Q: What does GGA-PBEsol give for NbSr₃N₃ (space group Cmcm, #63)?
A: The cell volume per atom is 20 Å^3/atom.

Task: estimate the SevenNet-l3i5 (machine-learned potential) result for Al₂Au₅ (space group I4/mmm, #139) (under 2.5 GPa pressure).
Answer: cell volume per atom 17 Å^3/atom

Task: estimate the HLE17 result for TiZr₃O₈ (space group I4̄2m, #121) (+0.8% isotropic strain within the (001) plane).
Answer: calculated band gap 3.4 eV

Task: estimate the DFT-LDA result for HgZnSeTe (space group R3m).
Answer: ΔH_f -0.3 eV/atom

Task: estimate the GGA-PBEsol result for In3Al3As4P2 (space group Cm) (at 2 GPa).
Answer: average electron effective mass 0.12 m_0

Q: What does PET-OMAD-S (machine-learned potential) give for Zr₅Sb₄ (space group P6₃/mcm, #193)?
A: The cell volume per atom is 22 Å^3/atom.

Q: What does PET-MAD-S 1.6 (machine-learned potential) give for Zn₃Mg₃S₄Se₂ (space group P3m1, #156) (+2% uniaxial deformation along [11̄00], cell otherwise fixed)?
A: The strain-induced change in total energy is 2.574 meV/atom and the σ (uniaxial, tension positive) is 1.847 GPa.

Task: estimate the GGA-PBEsol result for VAg₂BaTeS₂Se (space group P1, #1) (cell parameters taken from BaAg₂HfTeS₂Se).
Answer: magnetization M 0.1 μ_B/atom

Task: estimate the r²SCAN result for Ca2Cu3Ga (space group R-3m).
Answer: incompressibility 69 GPa

Task: estimate the r²SCAN result for Ba4Pt2AuZn (space group P-6m2) (+2.4% biaxial strain in the (11-20) plane, other dimensions held).
Answer: mean distance to the closest neighbouring atom 3.033 Å, shortest Au–X distance (X in the first shell) 2.725 Å and distance from Au to its farthest first-shell neighbor 2.728 Å

Task: estimate the PET-OMat-S (machine-learned potential) result for In₂Al₆As₇Bi (space group P3m1, #156).
Answer: incompressibility 57 GPa

Q: What does GW (G₀W₀@PBE) give for Sc2In2P3F3 (space group C2) (+1.5% uniaxial strain along [010])?
A: The calculated band gap is 1.3 eV.

Q: What does HSE give for AuKS₂ (space group Cmcm, #63)?
A: The ΔH_f is -0.6 eV/atom.

Q: What does PBEsol+SOC give for Fe₃CaO₄ (space group Pm3̄m, #221) (parallel magnetic moments)?
A: The magnetization M is 1.5 μ_B/atom.

Q: What does LDA (VWN) give for Cu₂Se₃ (space group R3̄m, #166)?
A: The DOS within ~0.2 eV of E_F is 0.554 states/eV per atom.

Q: What does GGA-PBEsol give for SnAuSr₂ (space group Amm2, #38) (cell parameters taken from Sr₂AuAl)?
A: The S-wave velocity of the polycrystalline material is 1.365 km/s and the θ_D from elastic constants is 146.6 K.